Computed values

HSE06 run on wurtzite ZnO [P6₃mc, hexagonal], (V_Zn + Al_Zn) complex, charge +1, spin 1, about Cs symmetry, nucleus: O with 3 Zn at 2.00 to 2.01 Å, with the most spin, mean of 2 alike finished: principal ¹⁷O hyperfine value (smallest in size) = 35.6 MHz, principal ¹⁷O hyperfine value (middle in size) = 35.8 MHz, principal ¹⁷O hyperfine value (largest in size) = -152 MHz, core-polarization part of the isotropic ¹⁷O hyperfine coupling = 54.1 MHz